Simulation summary

r²SCAN run on AgRbCl2 (space group P4/nmm) finished: V/N = 29.9 A^3/atom
LDA run on Cr3V (space group Fm-3m) finished: density of electronic states g(E) within roughly 0.2 eV on either side of the Fermi level = 0.548 states/eV per atom, Fermi velocity averaged over the Fermi surface = 5.251 10⁵ m/s